Simulation summary

r2SCAN on r2SCAN+rVV10 geometries run on pristine monoclinic ZrO2(-111), surface Zr atom (bonded to 6 O, and to O of the adsorbate; 1.3 Å below the adsorbate-free surface's top heavy atom) beside intact adsorbed EtCOOH, coverage 0.75 per nm² (remark: at best metastable, as a reacted form is lower; a bond of the surface opens) finished: Q_Bader of Zr (ground state) = 2.65 e, Zr Bader charge (core-hole state, incl. hole charge) = 2.71 e